Calculated properties

Q: What does PBEsol + Boltzmann transport with a constant relaxation time give for tetragonal In2 N1 Sr4 in #141 (geometry optimized at the r²SCAN level) (remark: the same calculation in r2SCAN missed its lab check on Hall coefficients for a constant mean free path; so anisotropic that a polycrystal's value can lie far from the mean)?
A: The low-field ordinary Hall constant at 295 K for a field applied along the a direction (positive if hole-like) is 26.3 ×10⁻¹⁰ m³/C, the weak-field ordinary Hall constant at 295 K for a c-axis field (positive if hole-like) is 8.11 ×10⁻¹⁰ m³/C and the ordinary RH at 295 K (low-field limit, directional average, negative if electron-like) is 20.3 ×10⁻¹⁰ m³/C.

Task: estimate the ωB97M-V/SMD//B3LYP-D4 result for the ninth transition state in the aqueous cleavage of the Si-N bond of Si(NH2)2F-NHSiH3 (a cluster model of silicon nitride) by F⁻ (6 further explicit waters, etchant at 1 mol/L, associative path; at this point: Si-N breaks).
Answer: Si(central)–N(leaving) Wiberg index 0.14, intrinsic atomic orbital (IAO) charge on the Si center 1.84 e and leaving N atom charge (IAO) -0.99 e

Q: What does PW6B95-D3(BJ)//ωB97X-D3(BJ) give for the precomplex for the vapor-phase addition of HfI4 to cyclic OSiH2OSiH2OSiH2 forming Hf(OSiH2OSiH2OSiH2I)I3 (singlet; second reactant: a molecular model of a siloxane ring of three Si; surface modeled: silica) (remark: not checked against measurements)?
A: The H(298 K) − ΣH(free reactants, 298 K) is -40.6 kJ/mol.

Q: What does optB88-vdW//rev-vdW-DF2 give for Co(acac)3 adsorbed on Si-terminated CoSi2(111) (acac: acetylacetonate) (remark: the same calculation in rev-vdW-DF2 missed its lab check)?
A: The ΔE_ads (negative for stable adsorption) is -1.08 eV and the reaction energy to form it from solid cobalt and gaseous CH4, H2O and H2 is 14.23 eV.

Q: What does scalar-relativistic r2SCAN give for an isolated Be⁰–S⁰ atom pair (lowest-energy state found, ratio of the interatomic potential to the unscreened nuclear repulsion) (remark: not checked against measurements)?
A: The screening function at r = 1.3 Å is 0.00227, the screening function at r = 1.4 Å is -0.00158 and the screening function at r = 1.5 Å is -0.00422.

Task: estimate the r2SCAN-D4//PBE0-D3(BJ) result for the gas-phase reaction Al(CH2CHCH2)Cl2 → Al(CH2CHCH2)Cl + Cl (remark: not checked against measurements).
Answer: ΔHr(T = 298 K) 461.3 kJ/mol

Task: estimate the B2GP-PLYP-D3(BJ)//ωB97X-D3(BJ) result for gaseous RuOI (name: iodooxoruthenium) (remark: not checked against measurements; a ground state's spin is unsure; probably a little low, as the bonds to iodine come out too short).
Answer: electron affinity at the fixed neutral geometry 2.06 eV

Task: estimate the ωB97M-V/SMD//B3LYP-D4 result for the reaction of the F⁻ anion with Si(OSiH3)2(OCH3)–OSiH3 (model compound for SiO2) that cleaves the Si–O linkage in water (extra explicit waters: 3, etchant: 1 M, mechanism: associative) (remark: this method missed its lab check).
Answer: reactant-complex free energy at 25 °C, referenced to the free reactants 38.5 kJ/mol, ΔG(separated reactants → intermediate adduct) at 25 °C 21.0 kJ/mol, ΔG of TS2 vs. separated reactants (Si–O cleavage, 25 °C) 78.6 kJ/mol and relative free energy of the product complex (PC) at 25 °C, with the sum of the isolated reactants set to zero 27.0 kJ/mol

Q: What does HSE06-D3(BJ)//r2SCAN+rVV10 give for the reaction SiH3CH3(g) → SiH2CH3* + H* (dissociative adsorption; SiH2CH3 goes to the Ge rest atom and H to the Ge adatom) at an adatom and the nearest rest atom (bare Ge and bare Ge) on 2×2 adatom structure of clean Ge(111) (1.66 nm² surface cell) (remark: not checked against measurements)?
A: The binding energy before reaction (negative if bound) is -0.40 eV and the ΔE_rxn from the separated reactants to the product is -1.19 eV.

Q: What does LAK on r2SCAN geometries give for InP (F-43m) with Sn replacing 1.56% of the In atoms (3.1×10²⁰ cm⁻³) (ordered doping with neutral centers, lattice parameters constrained to undoped r2SCAN+rVV10 values, excluding spin-orbit coupling) (remark: not checked against measurements; the sampled k-points may miss some valleys)?
A: The Fermi level position above the CBM (pristine host, same electron density, compensating jellium) is 0.728 eV.

Task: estimate the r2SCAN ΔSCF on HSE06 geometries result for a Si atom (bonded to 4 O at 1.56 to 1.62 Å; 1.6 Å into the amorphous SiO2 from the Si/SiO2 interface at the channel's lower face) in a stack of Al2O3/SiO2 on Si(001) (remark: atoms' shifts narrowly missed their lab check; one small model of the interface; the frozen core made Si's shifts 12% too large in test molecules; includes this model's interface dipole).
Answer: Si 2p binding energy shift relative to the average inside the Si layer 3.07 eV

Task: estimate the TASK result for hydrogen interstitial near the heterointerface of an amorphous Al2O3 film on amorphous InGaZnO4 (on the a-InGaZnO4 side, 2.1 Å from interface 1, bonds: 1 O at charge +1, 1 Zn at charge -1) (remark: one site in one model; one charge is only metastable; the same calculation in HSE06 missed its lab check).
Answer: trap energy ET − EV for the +1/0 transition, with respect to the a-InGaZnO4 valence band 5.39 eV and trap energy ET − EV for the +1/-1 transition, with respect to the a-InGaZnO4 valence band 3.08 eV

Task: estimate the r2SCAN with HSE06 band edges result for Cd substituting for Zr (Cd_{Zr}) in polar orthorhombic zirconium(IV) oxide (remark: a charge may not be stable; such peaks were too low in GaN).
Answer: PL band maximum ħω_max for radiative capture of a CBM electron in charge state -1 3.82 eV

Task: estimate the RPBE//rev-vdW-DF2 result for the reaction Al(N(CH3)2)2* → Al(N(CH3)2)* + N(CH3)2* on Al/Sc-terminated Al3Sc(111) (remark: this method puts whole depositions too far uphill).
Answer: energy change of the surface reaction, each species adsorbed on its own 0.24 eV

Task: estimate the DD-RSH-CAM result for Cr on Mg's site in MgO in Fm-3m.
Answer: nearest-neighbour distance dNN of Cr (neighbour: O), charge -1 2.25 Å and Cr off-site displacement, q = -1 0.00 Å

Q: What does LAK on r2SCAN geometries give for an O atom (bonded to 1 In and 3 Zn; 2.99 Å from the defect) at interstitial H (charge +1; as a hydroxyl; nearest metals In at 2.5 Å, Zn at 2.5 Å, Zn at 2.5 Å, Zn at 2.7 Å and In at 2.8 Å) in amorphous In-Ga-Zn-O (In:Ga:Zn = 1:1:4) (remark: such values missed their lab check; a learned potential made the glass; includes a lasting rearrangement of the glass)?
A: The NQCC C_Q for ¹⁷O is -1.60 MHz.

Q: What does scalar-relativistic ωB97M-V give for an isolated pair of neutral Ba and Hg atoms (lowest electronic state found, head-on collision, by centre-of-mass energy) (remark: not checked against measurements)?
A: The r_min at 1 eV is 2.818 Å, the r_min at 3 eV is 2.384 Å, the r_min at 10 eV is 1.960 Å, the r_min at 30 eV is 1.628 Å, the r_min at 100 eV is 1.306 Å and the r_min at 300 eV is 1.046 Å.

Task: estimate the transition-state theory on optB88-vdW//r2SCAN+rVV10 (no better than guessing on published processes) result for the initial uptake of (2,4-dimethylpentadienyl)(ethylcyclopentadienyl)ruthenium after the inhibitor butylphosphonic acid (100 Pa; a full layer wherever it stays) on bare TiN(100) versus amorphous SiO2 with 4.1 OH per nm² (precursor at 10 Pa) (remark: r2SCAN+rVV10 missed its lab check on sticking probabilities; first steps on ideal surfaces, not a film's selectivity; one patch of a glass that a learned potential made; the slab has a lower form; this approach missed its lab check on selectivity; uptake on SiO2 is rough; uptake on TiN(100) may be too low).
Answer: log10(rate on TiN(100) / rate on SiO2) at 150 °C -91.7, log10(rate on TiN(100) / rate on SiO2) at 250 °C -73.5 and log10(rate on TiN(100) / rate on SiO2) at 350 °C -60.3

Q: What does a collision-limit estimate on ωB97M(2)//PBE0-D3(BJ) give for the gas-phase reaction NbCl4(NHtBu) → NbCl4 + NHtBu (remark: not checked against measurements)?
A: The maximum possible log10 k∞ at 200 °C, k∞ in s⁻¹ is -9.8, the maximum possible log10 k∞ at 300 °C, k∞ in s⁻¹ is -4.6 and the maximum possible log10 k∞ at 400 °C, k∞ in s⁻¹ is -1.0.

Q: What does a collision-limit estimate on r2SCAN-D4//PBE0-D3(BJ) give for the gas-phase reaction GeCl2(NH3) → GeCl2 + NH3 (remark: not checked against measurements)?
A: The maximum possible log10 k∞ at 200 °C, k∞ in s⁻¹ is 7.2, the maximum possible log10 k∞ at 300 °C, k∞ in s⁻¹ is 8.9 and the maximum possible log10 k∞ at 400 °C, k∞ in s⁻¹ is 10.1.

Task: estimate the B2GP-PLYP-D3(BJ)//ωB97X-D3(BJ) result for the gas-phase ion-pair formation e⁻ + Ir(iPr-amd)(CO) → Ir(iPr-amd)⁻ (rearranged) + CO⁺ + e⁻ (iPr-amd: N,N'-diisopropylacetamidinato) (remark: not checked against measurements; includes a large, rough spin-orbit shift; a ground state's spin is unsure; spin-contaminated).
Answer: Eth (thermochemical, 0 K) 16.87 eV

Q: What does DFT (LDA) give for Pca2₁ ZrO2 with Y on 12.5% and Nb on 12.5% of the cation sites (unstressed, disorder represented by a single Zr24Y4Nb4O64 quasirandom cell) (remark: not checked against measurements)?
A: The K_VRH is 209 GPa and the Hill average of the shear modulus, μH is 103 GPa.

Task: estimate the DFT-HSE06 result for F on O's site next to interstitial H in monoclinic HfO2 in P21/c (on the O site with 3 Hf neighbours at a mean 2.08 Å, net spin 1 μB at charge +1 and 0 μB at charge 0, in a metastable form at charge +1) (remark: one charge is never the lowest (negative U)).
Answer: trap level Et − Ev (0/+1) 2.18 eV and trap depth Ec − Et (0/+1) 3.54 eV

Task: estimate the scalar-relativistic MP2 result for an isolated Fe⁰–Ba⁰ atom pair (ΔE = E_pair − ΣE_atom, lowest electronic state identified) (remark: not checked against measurements; less sure, as one determinant describes the pair poorly).
Answer: interaction potential at an internuclear distance of 2 Å 2.336 eV and interaction potential at an internuclear distance of 2.2 Å -0.290 eV

Q: What does scalar-relativistic r2SCAN give for an isolated Mg⁰–Tl⁰ atom pair (lowest state found, a positive value means Tl is the positive end of the dipole)?
A: The dipole moment μ at an interatomic distance of 0.25 Å is -4.20 D, the dipole moment μ at an interatomic distance of 0.3 Å is -4.71 D, the dipole moment μ at an interatomic distance of 0.35 Å is -2.87 D, the dipole moment μ at an interatomic distance of 0.4 Å is -0.65 D, the dipole moment μ at an interatomic distance of 0.45 Å is 0.36 D and the dipole moment μ at an interatomic distance of 0.5 Å is -0.02 D.

Task: estimate the r2SCAN+rVV10 result for SiCl4 on GaAs(110) where each outermost Ga holds one OH and each outermost As holds one H (adsorbed without dissociation, 0.74/nm²) (remark: the surface is metastable, as it has a lower form; at best metastable, as a reacted form is lower in r2SCAN+rVV10).
Answer: adsorption-induced deformation energy of the surface 0.57 eV, E_def(adsorbate) 2.50 eV, interaction energy of the deformed adsorbate and surface -3.64 eV, nonlocal dispersion component of E_ads -0.41 eV, zero-point energy change upon adsorption (ΔZPE) 0.02 eV and highest harmonic wavenumber of the adsorbate 726 cm^-1

Task: estimate the harmonic transition-state theory on optB88-vdW//rev-vdW-DF2 result for the Al(C2H5)2* + RuCl4* → Al(C2H5)2Cl* + RuCl3* step on the (100) surface of RuAl with Al termination (remark: the same calculation in rev-vdW-DF2 missed its lab check on barriers).
Answer: lg(kf/s⁻¹) at 200 °C, site-normalised, unit coverages 11.6, lg(kf/s⁻¹) at 300 °C, site-normalised, unit coverages 11.8 and lg(kf/s⁻¹) at 400 °C, site-normalised, unit coverages 11.9

Task: estimate the LAK ΔSCF on r2SCAN geometries result for a metal with a share of the trapped electrons at an O vacancy holding one H (charge -1; with two electrons trapped on metals) in amorphous In-Ga-Zn oxide (In:Ga:Zn = 2:1:1) (remark: not checked against measurements; a learned potential made the glass; most sites may ionize in a larger cell; some sites aren't minima in HSE06; some sites include a lasting rearrangement of the glass; most sites are probably less stable than at charge +1).
Answer: In 3d ΔBE spread (1σ over the 17 selected sites that are In) 0.20 eV

Task: estimate the DFT-r2SCAN result for 1/2[1-10](110) slip in cubic Pb (elemental lead) in #225 (remark: not checked against measurements).
Answer: unstable stacking-fault energy, relaxed only along the normal 126 mJ/m², normalized displacement at the GSFE curve maximum, with atoms relaxed only normal to the fault plane 0.5 and maximum restoring stress, relaxation along the plane normal only 1.15 GPa

Q: What does transition-state theory on optB88-vdW//r2SCAN+rVV10 give for the reaction O-H* + RuO4 → O-RuO3(OH)* at a full inhibitor layer of CF3COOH (bound by CF3COOH + OH* → C2O2F3* + H2O; 3.4 per nm²), less one molecule per cell, on a-SiO2 (4.1 OH/nm²) (1.45 nm² supercell, gas pressure 10 Pa) (remark: not checked against measurements; one patch of a glass that a learned potential made; the product can fall back, so it assumes a further step that takes 1 s; the slab has a lower form; with estimated vibrations)?
A: The base-10 logarithm of the per-site net rate in s⁻¹ at 150 °C, assuming no competing reactions is -19.8, the base-10 logarithm of the per-site net rate in s⁻¹ at 250 °C, assuming no competing reactions is -18.4 and the base-10 logarithm of the per-site net rate in s⁻¹ at 350 °C, assuming no competing reactions is -17.3.

Task: estimate the harmonic transition-state theory on rev-vdW-DF2 result for the loss of one I atom from adsorbed SiF3I to the Co/Si-terminated CoSi(100) surface, leaving SiF3* and I* (remark: this method missed its lab check on barriers).
Answer: log10 of the forward rate constant in s⁻¹ at 200 °C 10.1, log10 of the forward rate constant in s⁻¹ at 300 °C 10.5, log10 of the forward rate constant in s⁻¹ at 400 °C 10.8, log10 of the reverse rate coefficient in s⁻¹ per surface site at 300 °C, for unit coverages of the reacting species -1.0 and log10 of the fraction of gas-phase collisions with the surface that lead to reaction at 300 °C -0.2

Q: What does r2SCAN on r2SCAN+rVV10 geometries give for the reaction Si-Si + HF → Si-F + H-Si of one molecule with one Si-Si bond in x = 1.75 composition of a-SiOₓ modeled by Si40O70 (at one 2.35 Å bond picked for a low product, with the attacked Si bonded to 3 O and 1 Si, and the leaving Si to 3 O and 1 Si at angles of 106°, 111° and 113° to the bond) (remark: not checked against measurements; the glass is a bond-switching model)?
A: The reactant complex energy with respect to the isolated molecule and the empty glass is -0.36 eV.